{"formula": "Al4CaSi2O11", "sg": "Cc", "xc": "DFT-HSE06", "computed minimum direct band gap [eV]": 7.49, "computed band gap with SOC [eV]": 7.36}
{"formula": "Ca4Sb3", "sg": "Pbam", "xc": "DFT-HSE06", "computed minimum direct band gap [eV]": 0.68, "computed band gap with SOC [eV]": 0.60, "computed smallest same-k valence-to-conduction gap with SOC [eV]": 0.65}
{"formula": "RhAgNa2F8", "sg": "Cmmm", "xc": "DFT-HSE06", "computed minimum direct band gap [eV]": 2.05}
{"formula": "InLiSeS", "sg": "I212121", "xc": "DFT-HSE06", "computed minimum direct band gap [eV]": 2.91, "computed band gap with SOC [eV]": 2.84}
{"formula": "NbTiAlO6", "sg": "P42nm", "xc": "DFT-HSE06", "computed minimum direct band gap [eV]": 3.48, "computed band gap with SOC [eV]": 3.48}
{"formula": "BiNa2K4As", "sg": "P-6m2", "xc": "DFT-HSE06", "computed minimum direct band gap [eV]": 0.45, "computed band gap with SOC [eV]": 0.00}
{"formula": "CuK6Si2O8", "sg": "P-1", "xc": "DFT-HSE06", "computed minimum direct band gap [eV]": 3.81}
{"formula": "CuKF6", "sg": "C2/m", "xc": "DFT-r2SCAN", "computed minimum direct band gap [eV]": 1.15}